MACE-MPA-0 (machine-learned potential) gives ordered Hf$_{0.75}$Ti$_{0.25}$MoN (I4mm, tetragonal) an energy of formation of -1.14 eV per atom.

GGA-PBEsol predicts that Rb3KNa2Li2Te4 (Fmm2) has a volume of 33.6 Å³ per atom.

r²SCAN gives CaSn$_2$Te$_3$ (P$\bar{3}$m1, trigonal) a hole mass (harmonic mean over directions) of 0.127 m_e.

DFT-LDA gives a free-standing 2D crystal of NbWTe₄ a work function of 5.26 eV.